Calculations on BaSrB2Se5 (P1) (at the lattice parameters of BaSrB2S5) with r2SCAN yield a minimum optical phonon frequency ω_min at the Γ point (imaginary modes negative) of 43.81 cm⁻¹, a mean high-frequency relative permittivity of 5.023 and a long-wavelength index of refraction (isotropic average) of 2.241.
With HSE06, we obtain for Ti4IrAg (P4/mmm) a minimum optical phonon frequency ω_min at the Γ point (imaginary modes negative) of 86.60 cm⁻¹.
Calculations on TiSn2O6 (P-31m) (at the lattice parameters of ZrSn2O6) with LDA yield a minimum optical phonon frequency ω_min at the Γ point (imaginary modes negative) of 91.82 cm⁻¹, a mean high-frequency relative permittivity of 6.163, a long-wavelength index of refraction (isotropic average) of 2.483 and a linear birefringence (e-ray index minus o-ray index) of 0.078.
With PBEsol, we obtain for MgAgZn2 (P4/mmm) (at the lattice parameters of MgPdZn2) a minimum optical phonon frequency ω_min at the Γ point (imaginary modes negative) of 121.2 cm⁻¹.